Crystal, Case, Theory, Remark, Thermochemical threshold E_th(0 K) [eV]
the gas-phase dissociative ionization e⁻ + Sn(OMe)4 → Sn(OMe)3⁺ + OCH3 + 2 e⁻, -, r2SCAN-D4//ωB97X-D3(BJ), not checked against measurements, 10.42
the gas-phase dissociative ionization e⁻ + MoOCl(NEtMe) → MoOCl⁺ + NEtMe + 2 e⁻, -, B2GP-PLYP-D3(BJ)//ωB97X-D3(BJ), not checked against measurements; a ground state's spin is unsure, 11.72
reaction MoBr(CO)3(g) + e⁻ → MoBr(CO)2⁻(g) + CO(g), -, B2GP-PLYP-D3(BJ)//ωB97X-D3(BJ), not checked against measurements, -0.61
gas-phase electron-impact dissociative ionization e + FeI(CO)2 → FeI(CO)⁺ + CO + 2e, -, B2GP-PLYP-D3(BJ)//ωB97X-D3(BJ), not checked against measurements, 8.93
O2CH⁻ + Ga DEA channel of gaseous Ga(O2CH), -, CCSD(T)//ωB97X-D3(BJ), not checked against measurements, 1.32
gas-phase ion-pair formation e⁻ + SiMe(OMe) → Si(OMe)⁺ + CH3⁻ + e⁻, -, B2GP-PLYP-D3(BJ)//ωB97X-D3(BJ), not checked against measurements, 9.26
the gas-phase ion-pair formation e⁻ + WO2Me2 → W(O)Me2⁺ + O⁻ + e⁻, -, CCSD(T)//ωB97X-D3(BJ), not checked against measurements; some of this molecule's thresholds have a large triples correction, 13.70
dissociative ionization of gaseous RuOI into RuO + I⁺ + 2 e⁻ by electron impact, -, B2GP-PLYP-D3(BJ)//ωB97X-D3(BJ), "not checked against measurements; includes a large, rough spin-orbit shift; a ground state's spin is unsure", 12.84
gas-phase dissociative ionization e⁻ + AlMe(hfac) → AlMe⁺ + hfac + 2 e⁻, hfac: hexafluoroacetylacetonato, B2GP-PLYP-D3(BJ)//ωB97X-D3(BJ), not checked against measurements, 13.08
the gas-phase dissociative electron attachment e⁻ + RhCp(C2Me2)(CO) → Rh(C2Me2)(CO) + Cp⁻, C2Me2: 2-butyne, PBE0-D3(BJ)//ωB97X-D3(BJ), not checked against measurements, 1.59
process SeBr(g) + e⁻ → Se⁺(g) + Br(g) + 2e⁻, -, B2GP-PLYP-D3(BJ)//ωB97X-D3(BJ), not checked against measurements, 11.87
the gas-phase dissociative electron attachment e⁻ + SiCl3(O2CH) → SiCl2(O2CH) + Cl⁻, -, PBE0-D3(BJ)//ωB97X-D3(BJ), not checked against measurements, 1.12
reaction RhF(CO)3(g) + e⁻ → RhF(CO)2⁻(g) + CO(g), -, ωB97M-V//ωB97X-D3(BJ), not checked against measurements, -0.67
gas-phase dissociative ionization e⁻ + Si(NMe2)3(OMe) → Si(NMe2)2(OMe) + NMe2⁺ + 2 e⁻, -, r2SCAN-D4//ωB97X-D3(BJ), "not checked against measurements; a ground state's spin is unsure; the ion is taken intact, though it has a lower isomer", 12.49
gas-phase dissociative ionization e⁻ + Si(allyl)Cl3 → Si(allyl)Cl2 + Cl⁺ + 2 e⁻, -, ωB97M-V//ωB97X-D3(BJ), not checked against measurements, 17.85
gas-phase DEA reaction SiF2Cl2 + e⁻ → SiF2Cl⁻ + Cl, -, ωB97M-V//ωB97X-D3(BJ), not checked against measurements, 2.22
ZnBr2⁺ + ZnBr2⁻ pair formation from an isolated [ZnBr2]2 molecule under electron impact, -, ωB97M-V//ωB97X-D3(BJ), not checked against measurements, 10.40
EI fragmentation Ru(CO)(PF3) + e⁻ → [CO]⁺ + Ru(PF3) + 2e⁻ (gas phase), -, B2GP-PLYP-D3(BJ)//ωB97X-D3(BJ), not checked against measurements; a ground state's spin is unsure, 16.20
gas-phase ion-pair formation e⁻ + Si(O)HMe → SiHMe⁺ + O⁻ + e⁻, -, ωB97M-V//ωB97X-D3(BJ), not checked against measurements, 13.23
the gas-phase ion-pair formation e⁻ + RuI(CO)2 → Ru(CO)2⁺ + I⁻ + e⁻, -, B2GP-PLYP-D3(BJ)//ωB97X-D3(BJ), not checked against measurements, 7.58
the gas-phase ion-pair formation e⁻ + Se(NH2) → Se⁺ + NH2⁻ + e⁻, -, ωB97M-V//ωB97X-D3(BJ), not checked against measurements, 11.79
the gas-phase dissociative ionization e⁻ + FeCpCl(CO) → FeCpCl⁺ + CO + 2 e⁻, -, PBE0-D3(BJ)//ωB97X-D3(BJ), not checked against measurements; a ground state's spin is unsure, 8.66
gas-phase dissociative ionization e⁻ + GaMe2(GeH3) → GaMe2 + GeH3⁺ + 2 e⁻, -, PBE0-D3(BJ)//ωB97X-D3(BJ), not checked against measurements, 10.86
the gas-phase dissociative electron attachment e⁻ + Ru(NH2)2 → Ru(NH2)⁻ + NH2, -, B2GP-PLYP-D3(BJ)//ωB97X-D3(BJ), not checked against measurements; a ground state's spin is unsure, 2.48
gas-phase ion-pair formation e⁻ + ZnH(OMe) → ZnH⁻ + OCH3⁺ (rearranged) + e⁻, -, ωB97M-V//ωB97X-D3(BJ), not checked against measurements, 10.00
dissociative electron attachment to gas-phase CF3OCHF2 yielding H⁻ and CF3OCF2, parent molecule: difluoromethyl trifluoromethyl ether, CCSD(T)//ωB97X-D3(BJ), not checked against measurements, 3.75
gas-phase dissociative electron attachment e⁻ + Htriaz → (CH3)2CHNHNNC(CH3)2⁻ + H, "parent molecule: 1,3-diisopropyltriazene", B2GP-PLYP-D3(BJ)//ωB97X-D3(BJ), not checked against measurements, 2.65
the gas-phase dissociative electron attachment e⁻ + BH2(NMe3) → BH(NMe3) + H⁻, -, r2SCAN-D4//ωB97X-D3(BJ), not checked against measurements; a ground state's spin is unsure, 3.72
reaction WClBr2(g) + e⁻ → WClBr⁺(g) + Br⁻(g) + e⁻, -, CCSD(T)//ωB97X-D3(BJ), not checked against measurements, 8.39
gas-phase dissociative electron attachment e⁻ + BMe2(NEtMe) → BMe(NEtMe)⁻ + CH3, -, PBE0-D3(BJ)//ωB97X-D3(BJ), not checked against measurements, 4.45
gas-phase DEA reaction MoSF2 + e⁻ → MoF2⁻ + S, -, CCSD(T)//ωB97X-D3(BJ), not checked against measurements; a large triples correction; a ground state's spin is unsure, 3.27
process TiO(g) + e⁻ → Ti⁺(g) + O(g) + 2e⁻, -, r2SCAN-D4//ωB97X-D3(BJ), not checked against measurements, 13.77